First-principles data

formula & symmetry & system & method & remark & result \\
\hline
Pb1 Pd2 Sc2 & P4/mbm & - & SevenNet-0 (machine-learned potential) & - & volume 20.1 Å^3/atom \\
Ca5 In4 Zn1 & P4/mmm & - & r2SCAN+SOC & - & density of electronic states g(E) within roughly 0.2 eV on either side of the Fermi level 0.443 states/eV per atom \\
Nb4CrN5 & I4/m & (100) surface, 6.9 Å film & HSE06 & doubtful: it includes the strain energy of another functional's geometry & E_surf 1.45 J m⁻² \\
I3 Na1 O8 & P-4 & P_{O} (site 4 of 4), with 6.25% phosphorus & r2SCAN & - & total magnetic moment per cell 1 μ_B; largest local magnetic moment (spin contribution) 0.546 μ_B \\
ScPtGe & Pnma & Au substituting for Pt, 1 in 8 & r2SCAN & - & lattice constant a 6.656 Å; unit-cell edge length b 4.228 Å; cell parameter along the c axis 7.454 Å; average distance from the dopant site to its 10 nearest neighbors 2.860 Å; volume change per atom 0.714 % \\
ordered Sr0.25Ca0.75O & Pm-3m & - & HISS & - & computed maximum bandgap in the neighbourhood of the Fermi energy 5.869 eV; computed HOMO-LUMO energy gap ΔE_HL 5.869 eV \\
Al1 In2 P1 Sb2 & I-4m2 & - & r2SCAN+D4 & - & electron effective mass m* 0.07 m₀ \\
Mn1 Ni2 W1 & I4/mmm & - & PBEsol+DMFT & - & largest paramagnetic-state d-shell local moment at long times 1.285 μ_B; max. instantaneous d moment 2.280 μ_B; quasi-particle mass in units of the bare band mass 2.227 \\
Mo1 V1 & Pmmn & Ta_{V} (next to 8 Mo and 6 V), with 25% tantalum & LDA & - & density of electronic states g(E) within roughly 0.4 eV on either side of the Fermi level 0.797 states/eV per atom \\
Tl3AsSe3 & R3m & neutral As vacancy, 28-atom cell & r2SCAN & - & mean radial displacement of the defect's first coordination shell (positive outward) -0.233 Å; max. displacement of host atoms 0.958 Å \\
In2 O6 Sn1 Sr1 & - & (11-20)-cut slab, with a thickness of about 11 Å, orientation given in the ordered crystal's own axes & WC & - & ionization potential (IP) 6.50 eV \\
Zn4Al & - & (10-11) film, about 10 Å thick ({733} on the underlying cubic axes) & HSE06 & doubtful & density of electronic states g(E) within roughly 0.2 eV on either side of the Fermi level 0.261 states/eV per atom \\